Computed values

crystal, case, method, remark, result
the gas-phase dissociative ionization e⁻ + Ru(CO)(PF3) → Ru(CO) + PF3⁺ + 2 e⁻, -, ωB97M-V//ωB97X-D3(BJ), not checked against measurements; a ground state's spin is unsure, thermochemical threshold at 0 K 12.90 eV
bare Cu(111), "reaction [C4H4N]* + HfCl4 → Cl* + [C4H4N]HfCl3* at a full inhibitor layer of pyrrole (bound by pyrrole → C4H4N* + ½ H2; 4.0 per nm²), 1.48 nm² cell", r2SCAN+rVV10, not checked against measurements; an unconfirmed saddle, ΔETS (vs. separated reactants) -0.97 eV; activation barrier from the adsorbed state 0.24 eV